First-principles data

Compound, Space group, Functional, Calculated gap between the highest occupied and lowest unoccupied levels [eV]
hexagonal WSTe, P-6m2, HSE06+D3(BJ), 0.153